crystal, space group, case, theory, remark, electron work function [eV]
ZnLi(001), Fd3̄m, 8.9 Å film, PBE+D3(BJ), -, 3.25
TiAu4, I4/m, "(001) surface, 5.9 Å film", DFT-PBE, -, 4.40
Ag₃Ni, -, "(111)-oriented film, about 9 Å thick, with Pt for the outermost Ag", WC, -, 5.65
CoTiSi(101̄0), P6̄2m, 20.6 Å film, DFT (LDA), -, 4.02
Al₂Y₃(100), P4₂/mnm, 4.1 Å film, DFT (r2SCAN), -, 3.17
SnAu₂La₂As(112̄0), P6̄m2, 9.4 Å film, DFT-PBEsol, doubtful, 3.65
MgTi(110), Pm3̄m, 14.1 Å film, PW91, -, 3.62
Zr₂HfN₃(110), I4/mmm, 6.9 Å film, rev-vdW-DF2, -, 2.59
hexagonal MgB₂(112̄0), -, 10.6 Å film, PW91, -, 4.47
NbTiSi₄(110), F222, 4.1 Å film, DFT-PBEsol, -, 4.20
PtTe, R3̄m, "two-dimensional (2D) nanosheet, 2 layers", PBE+SOC, -, 4.49
IrTiSi₂, -, "(010)-oriented film, about 9 Å thick (on the ordered crystal's own axes)", DFT-PBE, -, 4.82
MgCdZn2O4, Amm2, "(010) surface, 3.9 Å film", DFT-PBEsol, -, 5.68
AlTi(110), Pmmm, 9.5 Å film, DFT-PBEsol, -, 4.36
NbTiGe₂(010), Cmmm, 9.4 Å film, DFT (r2SCAN), -, 3.74
TaCrO₄(100), Cmmm, 9.8 Å film, DFT-PBE, -, 4.97